With r²SCAN+rVV10//rev-vdW-DF2, we obtain for the reaction CH3C(CH)O* → CH3CCH* + O* on Ni/Si-terminated NiSi(111) (remark: the same calculation in rev-vdW-DF2 missed its lab check) an activation barrier from the adsorbed reactant of 1.19 eV.

Calculations on CHCCHCHC* → CCHCHC* + CH* on Ru(101̄1) with optB88-vdW//rev-vdW-DF2 (remark: the same calculation in rev-vdW-DF2 missed its lab check) yield an activation barrier from the adsorbed reactant of 0.65 eV.

Calculations on the surface step Al(Me-amd)Cl₂* → AlCl₂* + Me-amd* on the Al/Rh-terminated RhAl(110) surface (Me-amd: N,N'-dimethylacetamidinate) with r²SCAN+rVV10//rev-vdW-DF2 (remark: the same calculation in rev-vdW-DF2 missed its lab check; the top lies below the separated reactants or products) yield an activation barrier from the adsorbed reactant of 0.24 eV and an energy of the transition state relative to the gas-phase reactant of -1.83 eV.

With r²SCAN+rVV10//rev-vdW-DF2, we obtain for CH₃C(CH₃)OH(a) → CH₃C(CH₃)O(a) + H(a) on the W(110) facet (remark: the same calculation in rev-vdW-DF2 missed its lab check) an activation barrier from the adsorbed reactant of 0.62 eV.